DFT results

MS-B86bl gives TlCsSe (P4/nmm) a formation energy of -0.70 eV atom⁻¹.
PBE0 predicts that CsRbCa2P2 (P4mm) has a volume of 34.0 Å^3/atom.